First-principles data

formula; space group; theory; result
Cu2BeSnSe4; I-4; the study of doping limits (r2SCAN+rVV10, against HSE06's band edges); "n-type doping limit below the conduction-band bottom 0.45 eV; p-type doping limit above the valence-band top 0.00 eV; higher doping limit 0.45 eV"
Ga2GeSe; I-42d; the study of doping limits (r2SCAN, against HSE06's band edges); "n-type doping limit below the conduction-band bottom 0.145 eV; p-type doping limit above the valence-band top 0.14 eV"
BiO8V2Y; I-4m2; the study of doping limits (r2SCAN, against HSE06's band edges); n-type doping limit below the conduction-band bottom 0.40 eV
SmZnPO; R-3m; the study of doping limits (r2SCAN, against HSE06's band edges); "n-type doping limit below the conduction-band bottom 0.51 eV; p-type doping limit above the valence-band top -0.66 eV; lower doping limit -0.66 eV"